Computed values

Compound & Space group & Theory & Result & observed \\
\hline
Zr2Te5 & P21/m & r2SCAN+rVV10 & ρ$_{calc}$ 6.30 g cm⁻³; decomposition energy ΔE$_{d}$ (compound minus competing phases) 9 meV/atom; cohesive energy (E$_{coh}$) 4.42 eV/atom; density of states at the Fermi level 0.04 per eV per atom & - \\
monoclinic Rb$_{2}$CuPd$_{2}$S$_{4}$ & Pm, No. 6 & r2SCAN+rVV10 & ρ$_{calc}$ 4.47 g cm⁻³; cohesive energy (E$_{coh}$) 3.78 eV/atom & - \\
InV5O12 & C2/c & r2SCAN+U & ρ$_{calc}$ 4.17 g cm⁻³; decomposition energy ΔE$_{d}$ (compound minus competing phases) 15 meV/atom & - \\
orthorhombic Si$_{2}$O$_{3}$I$_{2}$ & Ccc2, No. 37 & r2SCAN+rVV10 & ρ$_{calc}$ 3.16 g cm⁻³; decomposition energy ΔE$_{d}$ (compound minus competing phases) 64 meV/atom; cohesive energy (E$_{coh}$) 5.03 eV/atom & - \\
monoclinic La$_{2}$SnO$_{5}$ & P2$_{1}$/c, No. 14 & r2SCAN+rVV10 & ρ$_{calc}$ 7.22 g cm⁻³; decomposition energy ΔE$_{d}$ (compound minus competing phases) 18 meV/atom; cohesive energy (E$_{coh}$) 6.40 eV/atom & - \\
trigonal Si$_{2}$Sb$_{3}$ & P-3m1, No. 164 & r2SCAN+rVV10 & ρ$_{calc}$ 5.19 g cm⁻³; decomposition energy ΔE$_{d}$ (compound minus competing phases) 71 meV/atom; cohesive energy (E$_{coh}$) 3.53 eV/atom; density of states at the Fermi level 0.16 per eV per atom & - \\
tetragonal ZrSnGe & P4/nmm, No. 129 & r²SCAN & ρ$_{calc}$ 7.30 g cm⁻³; decomposition energy ΔE$_{d}$ (compound minus competing phases) 190 meV/atom; cohesive energy (E$_{coh}$) 4.67 eV/atom; density of states at the Fermi level 0.57 per eV per atom & - \\
Cr2N & Pnnm & r²SCAN & ρ$_{calc}$ 6.23 g cm⁻³; decomposition energy ΔE$_{d}$ (compound minus competing phases) 144 meV/atom; cohesive energy (E$_{coh}$) 4.35 eV/atom; density of states at the Fermi level 0.16 per eV per atom & Cr2N (P-31m): density = 6.51 g/cm³ (X-ray density); Cr2N (hexagonal, P-31m): cohesive energy = 4.78 eV per atom (atomization enthalpy at 298 K, thermochemical cycle) \\
trigonal W$_{3}$Sn$_{2}$ & P-3m1, No. 164 & r²SCAN & ρ$_{calc}$ 11.29 g cm⁻³; decomposition energy ΔE$_{d}$ (compound minus competing phases) 75 meV/atom; cohesive energy (E$_{coh}$) 6.01 eV/atom; density of states at the Fermi level 0.27 per eV per atom & - \\
BiAlO3 & Pca21 & r²SCAN & ρ$_{calc}$ 6.04 g cm⁻³; decomposition energy ΔE$_{d}$ (compound minus competing phases) 73 meV/atom; cohesive energy (E$_{coh}$) 5.11 eV/atom & BiAlO3 (perovskite, R3c): density = 8.201 g/cm³ (from unit-cell volume) \\
monoclinic ScInN$_{2}$ & Pm, No. 6 & r²SCAN & ρ$_{calc}$ 5.82 g cm⁻³; decomposition energy ΔE$_{d}$ (compound minus competing phases) 94 meV/atom; cohesive energy (E$_{coh}$) 5.05 eV/atom; density of states at the Fermi level 0.01 per eV per atom & - \\
hexagonal Mn$_{3}$VTe$_{4}$ & P6$_{3}$/mmc, No. 194 & r2SCAN+rVV10 & ρ$_{calc}$ 6.34 g cm⁻³; decomposition energy ΔE$_{d}$ (compound minus competing phases) 16 meV/atom; cohesive energy (E$_{coh}$) 3.72 eV/atom & - \\
Bi2Ni2O5 & C2/m & r2SCAN+U+rVV10 & ρ$_{calc}$ 8.33 g cm⁻³ & - \\
rutile GeO2 & P42/mnm & SCAN & ρ$_{calc}$ 6.20 g cm⁻³ & density = 6.239 g/cm³ (tetragonal, 298 K) \\
monoclinic DyAl$_{2}$PBr$_{6}$ & P2/c, No. 13 & r2SCAN+rVV10 & ρ$_{calc}$ 3.40 g cm⁻³; decomposition energy ΔE$_{d}$ (compound minus competing phases) 100 meV/atom & - \\
PbWO3 & P1 & r2SCAN+U & ρ$_{calc}$ 9.97 g cm⁻³; decomposition energy ΔE$_{d}$ (compound minus competing phases) 57 meV/atom; density of states at the Fermi level 0.15 per eV per atom & - \\
tetragonal MnF$_{3}$ & I4$_{1}$/a, No. 88 & r2SCAN+U & ρ$_{calc}$ 2.65 g cm⁻³; decomposition energy ΔE$_{d}$ (compound minus competing phases) 20 meV/atom & MnF3 (triclinic, distorted rhombohedral, P-1): density = 3.66 g/cm³ (powder, X-ray diffraction) \\
orthorhombic BiAlRuTe$_{5}$ & Pnma, No. 62 & r2SCAN+rVV10 & ρ$_{calc}$ 6.91 g cm⁻³; decomposition energy ΔE$_{d}$ (compound minus competing phases) 148 meV/atom; cohesive energy (E$_{coh}$) 3.44 eV/atom & - \\
Ga4Se3S & P3m1 & r2SCAN+rVV10 & ρ$_{calc}$ 4.79 g cm⁻³; decomposition energy ΔE$_{d}$ (compound minus competing phases) 8 meV/atom; cohesive energy (E$_{coh}$) 3.61 eV/atom & - \\
ThC & P63/mmc & r²SCAN & ρ$_{calc}$ 10.67 g cm⁻³; decomposition energy ΔE$_{d}$ (compound minus competing phases) 331 meV/atom; cohesive energy (E$_{coh}$) 6.86 eV/atom; density of states at the Fermi level 0.53 per eV per atom & ThC (cubic, Fm-3m): density = 10.67 g/cm³ (theoretical), cohesive energy = 7.35 eV per atom (atomization energy from thermochemical data at 298 K) \\
V3MnC2 & Pc & r²SCAN & ρ$_{calc}$ 6.00 g cm⁻³; decomposition energy ΔE$_{d}$ (compound minus competing phases) 115 meV/atom; cohesive energy (E$_{coh}$) 5.83 eV/atom; density of states at the Fermi level 0.48 per eV per atom & - \\
orthorhombic NH$_{4}$CuF$_{3}$ & Fdd2, No. 43 & r2SCAN+U & ρ$_{calc}$ 2.93 g cm⁻³; decomposition energy ΔE$_{d}$ (compound minus competing phases) 24 meV/atom & - \\
monoclinic MgNb & P2$_{1}$/m, No. 11 & r²SCAN & ρ$_{calc}$ 4.76 g cm⁻³; decomposition energy ΔE$_{d}$ (compound minus competing phases) 32 meV/atom; cohesive energy (E$_{coh}$) 4.04 eV/atom; density of states at the Fermi level 0.84 per eV per atom & - \\
triclinic ScZr$_{2}$SiP$_{2}$S$_{12}$Cl & P-1, No. 2 & r2SCAN+rVV10 & ρ$_{calc}$ 2.82 g cm⁻³; decomposition energy ΔE$_{d}$ (compound minus competing phases) 34 meV/atom; cohesive energy (E$_{coh}$) 4.63 eV/atom & - \\